rev-vdW-DF2 with spin-orbit coupling run on a 3-layer stack of H-MoTe2 in AbA CaC AbA stacking, sites lettered from the bottom, anions in capitals, doped by two symmetric gates, carriers at 300 K, atoms held fixed (remark: not checked against measurements) finished: layer-resolved hole fraction (layer 1 from the bottom, nh = 0.3×10¹³ cm⁻²) = 0.44, layer-resolved hole fraction (layer 2 from the bottom, nh = 0.3×10¹³ cm⁻²) = 0.12, layer-resolved hole fraction (layer 3 from the bottom, nh = 0.3×10¹³ cm⁻²) = 0.44, carrier fraction in layer 1 (counted from the bottom) at 0.3×10¹³ cm⁻² electron doping = 0.23, carrier fraction in layer 2 (counted from the bottom) at 0.3×10¹³ cm⁻² electron doping = 0.55, carrier fraction in layer 3 (counted from the bottom) at 0.3×10¹³ cm⁻² electron doping = 0.23